Computed values

Ge1 Si5 (space group #119), -1% biaxial strain in the (110) plane / DFT-PBEsol / lattice parameter a 3.872 Å / c-axis length 16.25 Å / density ρ 2.905 g/cm^3 / average nearest-neighbor distance ⟨d_NN⟩ 2.356 Å / shortest bond length from Ge to its first coordination sphere 2.385 Å / maximum distance from Ge to its first-shell neighbors 2.385 Å
Ge2 O8 Si1 Sn1 (space group #6), +0.5% biaxial strain in the (001) plane / DFT-PBEsol / hole conductivity effective mass (directional harmonic mean) 1.336 m_e / ΔE vs. the undeformed cell 0.491 meV per atom / average of the two in-plane principal stresses (tension taken as positive) 1.801 GPa
As1 O6 Pb2 Sc1 (space group #44) / RPBE (remark: doubtful) / hole conductivity effective mass (directional harmonic mean) 0.584 m_e
Li2ScBiS4 (lithium scandium bismuth sulfide) (space group #12) / DFT-r2SCAN / mean atomic volume 19.7 A^3/atom